Formula & Method & Separation between the metal and substrate slabs [angstrom] \\
\hline
Pd(001)–CaO(001) (rock salt structure) interface & r2SCAN+rVV10 & 2.48 \\
CuPd(110) on HfO2(101) (tetragonal zirconia structure) & r2SCAN+rVV10 & 1.70 \\
Cu(001) on La2SiO5(100) (X1 oxyorthosilicate structure) & r2SCAN+rVV10 & 2.24 \\
Au(001)–TiSi-terminated Ti$_5$Si$_3$(0001) (Mn5Si3 structure) interface & r2SCAN+rVV10 & 1.99 \\
La(111) on LaOBr(001) (matlockite structure) & r2SCAN+rVV10 & 2.63 \\
CoAl(110)–Ta$_2$O$_5$(100) (B-type pentoxide structure) interface & r2SCAN+rVV10 & 1.38 \\
La(111)–LaScO$_3$(100) (orthorhombic perovskite structure) interface & r2SCAN+rVV10 & 1.72 \\
Mo(110) on Y2Si2O7(110) (thortveitite structure) & r2SCAN+rVV10 & 1.99 \\
Ir(001) on Si3N4(10−10) (α-silicon nitride structure) & r2SCAN+rVV10 & 1.74 \\
Cr(110) on Al-ended LiAlO2(101) (γ-LiAlO2 structure) & r2SCAN+rVV10 & 1.45 \\
CuZn(110)–GaN(10$\bar{1}$0) (wurtzite structure) interface & r2SCAN+rVV10 & 2.09 \\
NiAl(110) on PtSi(210) (MnP structure) & r2SCAN+rVV10 & 1.79 \\
Pd(001)–Li$_2$SiO$_3$(100) (lithium metasilicate structure) interface & r2SCAN+rVV10 & 2.21 \\
Pd(111) on NaF(001) (rock salt structure) & r2SCAN+rVV10 & 2.72 \\
Pt(111)–Sc$_2$O$_3$(110) (bixbyite structure) interface & r2SCAN+rVV10 & 2.06 \\
Pd(001)–NaTaO$_3$(010) (orthorhombic perovskite structure) interface & r2SCAN+rVV10 & 2.18 \\
RuAl(110)–LiYF$_4$(112) (scheelite structure) interface & r2SCAN+rVV10 & 2.05 \\
Y(0001)–OsB$_2$(110) (ruthenium diboride structure) interface & r2SCAN+rVV10 & 1.84 \\
Al(001)–TaN(10$\bar{1}$0) (tungsten carbide structure) interface & r2SCAN+rVV10 & 1.90 \\
Rh(111) on Si-ended CoSi(111) (FeSi structure) & r2SCAN+rVV10 & 1.39 \\
Pd(001)–Mg-terminated KMgF$_3$(001) (cubic perovskite structure) interface & r2SCAN+rVV10 & 2.55 \\
Zn(0001) on MgTiO3(10−14) (ilmenite structure) & r2SCAN+rVV10 & 2.10 \\
Al$_3$Sc(111)–LaAlO$_3$(10$\bar{1}$0) (rhombohedral perovskite structure) interface & r2SCAN+rVV10 & 1.54 \\
CuZn(110)–LiGaO$_2$(010) (β-NaFeO2 structure) interface & r2SCAN+rVV10 & 1.82 \\
Fe(110)–YAlO$_3$(010) (orthorhombic perovskite structure) interface & r2SCAN+rVV10 & 1.68 \\
Sn(100)–C(111) (diamond structure) interface & r2SCAN+rVV10 & 2.81 \\
Cu(001)–HfO$_2$(101) (tetragonal zirconia structure) interface & r2SCAN+rVV10 & 1.71 \\
Ag(111)–Li-terminated LiAlO$_2$(101) (γ-LiAlO2 structure) interface & r2SCAN+rVV10 & 2.06 \\
Pd(111) on TaN(10−11) (ε-TaN structure) & r2SCAN+rVV10 & 1.69 \\
TiAl(101)–LiCl(110) (rock salt structure) interface & r2SCAN+rVV10 & 2.41 \\
Zr(0001)–SrO(001) (rock salt structure) interface & r2SCAN+rVV10 & 2.59 \\
Sn(100)–Ca-terminated CaTiO$_3$(010) (orthorhombic perovskite structure) interface & r2SCAN+rVV10 & 2.74 \\